DFT results

The reaction NH3(g) → NH2* + H* (dissociative adsorption) at two neighbouring top atoms (bare Si and bare Si) on otherwise H-terminated Si(111) (surface cell area 1.15 nm²) was studied in r2SCAN+rVV10, where its N–Si distance for the bond formed in the reaction, in the product equals 1.73 Å and its H–Si distance for the bond formed in the reaction, in the product equals 1.50 Å.